[r2SCAN+rVV10] Cu2ZnSnO4 (space group Cmcm): V/N = 12.1 Å³ per atom
[r²SCAN] CuIn2GeO6 (space group P21): V/N = 11.5 Å³ per atom
[r2SCAN+rVV10] RhTaMoO7 (space group P21/c): V/N = 11.2 Å³ per atom
[r²SCAN] CoNiB (space group Fmmm), (131) face: work function φ = 5.13 eV
[r2SCAN+D4] MoS2 (space group P-62c): formation enthalpy = -0.99 eV atom⁻¹; vs expt.: MoS2 (P63/mmc): formation enthalpy -275.4 kJ/mol (298 K)
[r²SCAN] Cu3MgRh2O6 (space group C2/m): formation enthalpy = -1.16 eV atom⁻¹
[r²SCAN] ScZr3N5 (space group P21/m): net magnetization = 0.00 μB/atom
[r²SCAN] ZrO2 (zirconia) (space group C2/m): formation enthalpy = -3.65 eV atom⁻¹; vs expt.: ZrO2 (phase not stated): formation enthalpy -258.2 kcal/mol (298 K)
[r2SCAN+rVV10] CaBi(AsO4)Cl2 (space group P-1): shear modulus μ = 18 GPa, E-modulus = 45 GPa
[HSE06] Sc2Ti2O7 (space group C2/m): computed bandgap energy = 5.51 eV
[r²SCAN] Ag2ZrGa (space group Pmma): net magnetization = 0.00 μB/atom
[r²SCAN] MnZn (space group P4/mmm), no spin: formation enthalpy = 0.51 eV atom⁻¹
[r²SCAN] WCoB (space group Pnma): net magnetization = 0.00 μB/atom
[r2SCAN+U] Cu4Cd4MnFe3Sn4O20 (space group Pmm2): maximum local moment m_max = 3.83 μB, magnetisation μ0M = 0.00 T, energy advantage of parallel spin alignment over the best alternative arrangement = -182 meV per magnetic atom
[r2SCAN+rVV10] Ir2VO7 (space group Immm) (remark: the magnetic order is undecided): net magnetization = 0.04 μB/atom
[r²SCAN] Ti4Ru3Cu3 (space group P21/m): net magnetization = 0.00 μB/atom
[r²SCAN] SrV3In5 (space group P6/mmm): formation enthalpy = -0.12 eV atom⁻¹
[r²SCAN] NiPd6Cu7 (space group R-3) (remark: the magnetic order is undecided): maximum local moment m_max = 0.82 μB, magnetisation μ0M = 0.06 T, absolute DOS spin polarization at EF = 48 %, energy advantage of parallel spin alignment over the best alternative arrangement = 4 meV per magnetic atom
[r²SCAN] BaNi3Se4 (space group I-42m): net magnetization = 0.12 μB/atom
[r2SCAN+rVV10] K2Ca(SO4)2·H2O (space group P21/m): formation enthalpy = -2.04 eV atom⁻¹; vs expt.: formation enthalpy -3172 kJ/mol for K2Ca(SO4)2(H2O) (syngenite, 298 K)
[LDA against the same mixture relaxed again] NdTm4OsTe4 (space group Cm), compare: mixture: LDA energy relative to the mixture of competing phases = 90 meV per atom
[r2SCAN+rVV10] CuS2 (space group P-421m): formation enthalpy = -0.15 eV atom⁻¹
[r²SCAN] Mn3Ni (space group P63/mmc): formation enthalpy = -0.12 eV atom⁻¹
[r²SCAN] Ti2V3H (space group I-4m2): V/N = 13.1 Å³ per atom